DFT results

We ran DFT (PBE) on SnBi2Te4 [Cmme] and found that its density is 6.888 g/cm³, its mean distance to the nearest neighbour is 3.150 Å, its lattice constant a is 8.965 Å, its lattice constant b is 12.59 Å and its lattice constant c is 8.947 Å. Experiment gives SnBi2Te4 (trigonal, R-3m) a density of 7.49 g/cm³ (calculated from lattice parameters).

When HfNbC₂ [R-3m, no. 166] is calculated with DFT (r2SCAN), the density is 10.38 g/cm³, the mean distance to the nearest neighbour is 2.271 Å, the lattice constant a is 3.223 Å, the lattice constant c is 31.52 Å and the mean distance from the Hf site to its 6 nearest neighbours is 2.297 Å.

We ran DFT (PBE) on ScGaSnO₅ [P2/m, no. 10] and found that its density is 5.023 g/cm³, its mean distance to the nearest neighbour is 1.968 Å, its lattice constant a is 10.96 Å, its lattice constant b is 3.213 Å, its lattice constant c is 11.92 Å and its β of the conventional cell is 98.96 °.

When LaTiCoAu [Amm2, no. 38] is calculated with DFT (PBEsol), the density is 9.600 g/cm³, the mean distance to the nearest neighbour is 2.481 Å, the lattice constant a is 4.475 Å, the lattice constant b is 3.538 Å, the lattice constant c is 9.672 Å and the mean distance from the Ti site to its 7 nearest neighbours is 2.814 Å.

We ran DFT (PBEsol) on NaLiBi₂O₆ [R3, no. 146] and found that its density is 6.667 g/cm³, its mean distance to the nearest neighbour is 2.126 Å, its lattice constant a is 5.549 Å and its lattice constant c is 15.24 Å.

When CsCl-type GdCd [Pm-3m, no. 221] is calculated with DFT (PBEsol), the density is 8.744 g/cm³, the mean distance to the nearest neighbour is 3.216 Å, the lattice constant a is 3.714 Å and the mean distance from the Cd site to its 8 nearest neighbours is 3.216 Å. Measurements on it find a = 3.748 Å (CsCl type, 298 K).

We ran rev-vdW-DF2 on Ga₂YB₃As₆ [P3m1, no. 156] and found that its density is 5.564 g/cm³, its mean distance to the nearest neighbour is 2.298 Å, its lattice constant a is 3.494 Å, its lattice constant c is 20.05 Å and its mean distance from the Y site to its 6 nearest neighbours is 2.908 Å.

When half-Heusler MgCuBi (+0.75% biaxial strain in the (110) plane) is calculated with DFT (PBEsol), the density is 7.684 g/cm³, the mean distance to the nearest neighbour is 2.744 Å, the shortest distance from Bi to its first shell of neighbours is 2.744 Å, the longest distance from Bi to its first shell of neighbours is 2.760 Å and the strain normal to the (110) plane is -0.601 %.

When AlBNSb [R3m] is calculated with DFT (PBEsol), the density is 5.002 g/cm³, the mean distance to the nearest neighbour is 1.842 Å, the lattice constant a is 3.397 Å, the lattice constant c is 17.29 Å and the mean distance from the Sb site to its 3 nearest neighbours is 2.214 Å.

We ran DFT (PBEsol) on HgMnS2 [Cm] and found that its density is 5.894 g/cm³, its mean distance to the nearest neighbour is 2.386 Å, its lattice constant a is 6.803 Å, its lattice constant b is 4.016 Å, its lattice constant c is 6.594 Å and its β of the conventional cell is 90.95 °.

We ran DFT (LDA) on Mg4SnS3Te2 [I4mm] and found that its density is 4.344 g/cm³, its mean distance to the nearest neighbour is 2.603 Å, its lattice constant a is 3.948 Å, its lattice constant c is 27.83 Å and its mean distance from the Mg site to its 6 nearest neighbours is 2.791 Å.

We ran DFT (PBE) on Hf₅P₅O₂ [C2/m, no. 12] and found that its density is 8.936 g/cm³, its mean distance to the nearest neighbour is 2.359 Å, its lattice constant a is 11.56 Å, its lattice constant b is 3.540 Å, its lattice constant c is 10.23 Å and its β of the conventional cell is 106.6 °.

When BaSrZrPbO6 [Pmmm] is calculated with DFT (PBEsol), the density is 6.918 g/cm³, the mean distance to the nearest neighbour is 2.254 Å, the lattice constant a is 4.217 Å, the lattice constant b is 5.920 Å, the lattice constant c is 5.954 Å and the mean distance from the Pb site to its 6 nearest neighbours is 2.129 Å.

We ran DFT (PBEsol) on Bi2SbCl [R-3m] and found that its density is 8.489 g/cm³, its mean distance to the nearest neighbour is 3.081 Å, its lattice constant a is 4.756 Å, its lattice constant c is 17.23 Å and its mean distance from the Bi site to its 6 nearest neighbours is 3.100 Å.

We ran DFT (PBEsol) on zincblende ZrC [F-43m, no. 216] and found that its density is 5.341 g/cm³, its mean distance to the nearest neighbour is 2.184 Å, its lattice constant a is 5.045 Å and its mean distance from the Zr site to its 4 nearest neighbours is 2.184 Å. Measurements on ZrC (cubic, Fm-3m) find a density of 6.73 g/cm³ (293 K).

When Ba2LaTaO6 [R-3] is calculated with DFT (PBEsol), the density is 7.175 g/cm³, the mean distance to the nearest neighbour is 2.179 Å, the lattice constant a is 6.137 Å, the lattice constant c is 14.70 Å and the mean distance from the La site to its 6 nearest neighbours is 2.373 Å.

We ran DFT (PBEsol) on ZnGeO₃ [C2/m, no. 12] and found that its density is 5.888 g/cm³, its mean distance to the nearest neighbour is 1.885 Å, its lattice constant a is 11.57 Å, its lattice constant b is 2.974 Å, its lattice constant c is 6.276 Å and its β of the conventional cell is 103.6 °.

When VTiCoSi₂ [I-4m2, no. 119] is calculated with DFT (PBE), the density is 5.000 g/cm³, the mean distance to the nearest neighbour is 2.434 Å, the lattice constant a is 3.559 Å, the lattice constant c is 11.22 Å and the mean distance from the V site to its 16 nearest neighbours is 3.040 Å.

We ran PBE+D3(BJ) on TiSnSe₃Te [P3m1, no. 156] and found that its density is 5.974 g/cm³, its mean distance to the nearest neighbour is 2.668 Å, its lattice constant a is 3.729 Å, its lattice constant c is 12.26 Å and its mean distance from the Ti site to its 6 nearest neighbours is 2.679 Å.

We ran DFT (PBE) on In₂GaAl₃P₆ [Cm, no. 8] and found that its density is 3.475 g/cm³, its mean distance to the nearest neighbour is 2.411 Å, its lattice constant a is 17.41 Å, its lattice constant b is 3.993 Å, its lattice constant c is 7.995 Å and its β of the conventional cell is 103.2 °.

We ran rev-vdW-DF2 on MgGeO₂ [P4mm, no. 99] and found that its density is 3.444 g/cm³, its mean distance to the nearest neighbour is 2.001 Å, its lattice constant a is 3.774 Å, its lattice constant c is 4.364 Å and its mean distance from the Mg site to its 4 nearest neighbours is 1.968 Å.

When ZrSe₂ [P-3m1, no. 164] is calculated with PBE+D3(BJ), the density is 5.671 g/cm³, the mean distance to the nearest neighbour is 2.686 Å, the lattice constant a is 3.737 Å, the lattice constant c is 6.033 Å and the mean distance from the Zr site to its 6 nearest neighbours is 2.686 Å. When it is measured, the density is 5.47 g/cm³ and a = 3.79, c = 6.18 Å (CdI2 type).

When LaPbAlTiO6 [P42/mmc] is calculated with DFT (r2SCAN), the density is 7.436 g/cm³, the mean distance to the nearest neighbour is 2.081 Å, the lattice constant a is 5.445 Å and the lattice constant c is 7.788 Å.

When Y₂AlInN₄ [I-4m2, no. 119] is calculated with DFT (PBE), the density is 5.983 g/cm³, the mean distance to the nearest neighbour is 2.173 Å, the lattice constant a is 4.816 Å, the lattice constant c is 8.988 Å and the mean distance from the Al site to its 6 nearest neighbours is 2.277 Å.

When CaHfCd₂Sn₄ [P4/mmm, no. 123] is calculated with DFT (PBEsol), the density is 8.205 g/cm³, the mean distance to the nearest neighbour is 3.134 Å, the lattice constant a is 4.639 Å, the lattice constant c is 8.637 Å and the mean distance from the Cd site to its 12 nearest neighbours is 3.207 Å.

When LuInGa₂O₆ [R3, no. 146] is calculated with DFT (PBEsol), the density is 7.853 g/cm³, the mean distance to the nearest neighbour is 1.981 Å, the lattice constant a is 5.285 Å, the lattice constant c is 13.77 Å and the mean distance from the Lu site to its 6 nearest neighbours is 2.205 Å.

When CrNb₃C₂N₂ [P-6m2, no. 187] is calculated with DFT (PBE) (remark: not the ground state), the density is 7.556 g/cm³, the mean distance to the nearest neighbour is 2.170 Å, the lattice constant a is 3.023 Å, the lattice constant c is 10.63 Å and the mean distance from the Cr site to its 6 nearest neighbours is 2.128 Å.

We ran DFT (r2SCAN) on Na₂MoO₄ [Fd-3m, no. 227] (+1% uniaxial strain along [001]) and found that its density is 3.650 g/cm³, its mean distance to the nearest neighbour is 1.946 Å, its shortest distance from Na to its first shell of neighbours is 2.376 Å, its longest distance from Na to its first shell of neighbours is 2.410 Å and its mean transverse strain is -0.224 %. Experiment gives unstrained Na2MoO4 (cubic, H1_1 type, Fd-3m) a density of 3.6 g/cm³.

When WO2Se [P4/mmm] is calculated with DFT (PBE), the density is 6.657 g/cm³, the mean distance to the nearest neighbour is 2.062 Å, the lattice constant a is 3.811 Å, the lattice constant c is 5.064 Å and the mean distance from the Se site to its 2 nearest neighbours is 2.532 Å.

When Co2PI [R-3m] is calculated with DFT (PBEsol), the density is 7.611 g/cm³, the mean distance to the nearest neighbour is 2.357 Å, the lattice constant a is 3.533 Å, the lattice constant c is 16.70 Å and the mean distance from the Co site to its 3 nearest neighbours is 2.202 Å.

We ran DFT (PBEsol) on cubic SrSnO₃ [Pm-3m, no. 221] and found that its density is 6.316 g/cm³, its mean distance to the nearest neighbour is 2.197 Å, its lattice constant a is 4.059 Å and its mean distance from the Sn site to its 6 nearest neighbours is 2.029 Å. In experiments on SrSnO3 (perovskite, Pnma), the density is 6.434 g/cm³ (from unit-cell volume).

We ran DFT (PBEsol) on vacancy-ordered double perovskite Cs₂PtCl₆ (+1.5% biaxial strain in the (001) plane) and found that its density is 4.151 g/cm³, its mean distance to the nearest neighbour is 2.611 Å, its shortest distance from Cl to its first shell of neighbours is 2.323 Å, its longest distance from Cl to its first shell of neighbours is 2.323 Å and its strain normal to the (001) plane is -1.296 %. Experimentally, unstrained Cs2PtCl6 (Fm-3m) has a density of 4.197 g/cm³.